When the reaction Ti-O + HCl → Ti-Cl + H-O of one molecule with one Ti-O bond in SrTiO3 in the amorphous state (at one 1.78 Å bond picked for a low product, with the attacked Ti bonded to 4 O, and the leaving O to 1 Ti and 3 Sr at angles of 91°, 107° and 148° to the bond, before the molecule comes) is calculated with r2SCAN+rVV10 (remark: a learned potential made the glass), the Bader atomic charge Q of the attacked titanium centre is 2.14 e and the net atomic charge of the leaving O from Bader analysis is -1.29 e.